Computed values

* NaSrPb3B3N6 (space group R-3m): HSE06 hybrid DFT (remark: doubtful: the cell and its end members may not have kept one structure) mixing enthalpy with respect to Im-3m NaSr4B3N6 and Im-3m NaPb4B3N6 -6.113 meV atom⁻¹